Simulation summary

DD-PBE0 predicts that nitrogen incorporated in place of oxygen in an amorphous Ga-Zn-O network (Ga-to-Zn ratio of 1 to 1) (at an O site originally bonded to Ga at 1.84 Å, Ga at 1.86 Å, Zn at 1.94 Å) (remark: a learned potential made the glass; not checked against measurements, and a related check on crystals missed; one site in one model) has an E_CBM - E(1+/1-) of 1.66 eV and an E(1+/1-) - E_VBM of 2.15 eV.

r2SCAN+rVV10 gives Si₂H₆ adsorbed on the α-cristobalite SiO₂ (101) surface with 2.4 OSiMe3 nm⁻² and 2.4 OH nm⁻² (coverage 0.61 per nm², intact) (remark: not checked against measurements; one of several forms of this termination) an Ead (negative values indicate attraction to the surface) of -0.38 eV.

r2SCAN meta-GGA gives an O atom (bonded to 4 Zn; 3.30 Å from the defect) at interstitial H (charge -1; as a hydroxyl; nearest metals Zn at 2.4 Å, Zn at 2.4 Å, Zn at 2.6 Å, Zn at 2.8 Å and Zn at 2.9 Å) in amorphous indium zinc oxide with an atomic In:Zn ratio of 1:5 (remark: not checked against measurements; a learned potential made the glass; it may ionize in a larger cell; metals trap two of the electrons, and in HSE06 such forms are almost never as stable as charge +1; includes a lasting rearrangement of the glass; without the cell's charged background, about 0.2 eV higher per unit of positive charge; with the core hole its sign may differ) an O 1s binding energy shift in the initial-state approximation, relative to the O mean in the pristine film of 0.39 eV and an initial-state O 1s core-level shift (CLS) from the same atom's binding energy in the pristine structure of 0.25 eV.

a collision-limit estimate on PBE0-D3(BJ) gives the gas-phase reaction Sb(SiH3)3 → Sb(SiH3)2 + SiH3 (remark: not checked against measurements) a common logarithm of an upper bound on the high-pressure-limit rate constant in s⁻¹ at 200 °C of -8.7, a common logarithm of an upper bound on the high-pressure-limit rate constant in s⁻¹ at 300 °C of -4.0 and a common logarithm of an upper bound on the high-pressure-limit rate constant in s⁻¹ at 400 °C of -0.6.

r2SCAN meta-GGA predicts that Cu on Ru's site at the top of the slip by [001] on (110) in RuAl (Pm-3m) (remark: this method probably overstates the magnetism) has a Bader charge of Cu at the site nearest the fault plane of -0.68 e, a nearest-neighbour distance of Cu at the site closest to the fault plane of 2.494 Å, a Bader charge of Cu far from the fault of -0.71 e and a dNN(Cu) far from the fault of 2.631 Å.

LAK on r2SCAN geometries predicts that an O atom (bonded to 3 In and 1 Zn at 1.96 to 2.36 Å) in amorphous InGaZnO4 (cooled at 3 K/ps) (defect-free, quenched sample 4) (remark: such values missed their lab check; a learned potential made the glass) has a ¹⁷O quadrupole coupling constant (C_Q) of -2.18 MHz.

RPBE//rev-vdW-DF2 predicts that the reaction MoOI* → MoI* + O* on Si-terminated Mo3Si(110) has a forward activation barrier from the adsorbed reactant of 0.86 eV.

HSE06-D3//r2SCAN+rVV10 gives AlMe2Cl adsorbed on fluorinated monoclinic HfO2(001), with 7.6 bridging F per nm² (coverage 0.95 per nm², intact) (remark: not checked against measurements; one of several forms of this termination; the surface is metastable, as it has a lower form) a binding energy relative to ½ (Me2AlCl)2 in the gas phase (negative = more stable than the free molecule) of -1.53 eV.

r2SCAN-D4//ωB97X-D3(BJ) predicts that an intermediate of the gas-phase oxidative addition Ru(CH2CHCH2)2 + SiH2Cl2 → RuH(CH2CHCH2)2(SiHCl2) (singlet, with both the old and the new bonds) (remark: not checked against measurements) has an enthalpy relative to the separated reactants at 298 K of -170.5 kJ mol⁻¹.

r2SCAN+rVV10 predicts that the reaction B-O + H2O → B-OH + H-O of one molecule with one B-O bond in borophosphosilicate glass (BPSG) with 3 B and 2 P atoms per 14 Si atoms (Si₂₈B₆P₄O₇₅ cell) (at one 1.35 Å bond picked as typical, with the attacked B bonded to 3 O, and the leaving O to 1 B and 1 Si at an angle of 142° to the bond, at the transition state) (remark: the glass is a bond-switching model) has a Bader charge on the attacked B atom of 2.44 e, a net atomic charge of the leaving O from Bader analysis of -1.53 e, an atoms-in-molecules (AIM) net charge of the molecule's oxygen of -1.40 e and a Bader charge on the transferred H atom of 0.64 e.

DFT (PBEsol) predicts that rutile-structured TiO₂ with Sc-for-Ti and F-for-O substitutions (1 and 1, respectively, per 16-f.u. supercell) (lowest arrangement found, stress-free, space group Cm, the ideal rutile cell's axes a ≤ b, single domain at 0 K and fixed strain) (remark: the same calculation in r2SCAN+rVV10 missed its lab check; functionals disagree on how polar it is; seems to include a switch that may be irreversible; the cell is polar, so this may be a frozen ferroelectric's response; undoped rutile TiO2 comes out much too soft) has an effective dielectric constant along the c axis over a ±1 MV/cm field range of 352, an induced polarization at 1 MV/cm in the stiffer direction along the c axis of 20.53 μC/cm2, a capacitive energy density on charging to 1 MV/cm along +c or −c, whichever is dielectrically stiffer of 7.67 J/cm³, a P(1 MV/cm) − P(0) along c in the softer sense of 41.54 μC/cm2 and a stored energy density W at E = 1 MV/cm (E ∥ c, softer sense) of 8.95 J/cm³.

ωB97X-D3(BJ) predicts that gaseous TeCl3 (name: tellurium trichloride) has a shortest distance from the central tellurium atom to a ligand chlorine atom of 2.283 Å, a longest centre–ligand distance r_max(Te–Cl) of 2.405 Å, a smallest angle subtended at tellurium by two bonded chlorine atoms of 90 degrees and a max. bond angle Cl-Te-Cl of 152 degrees.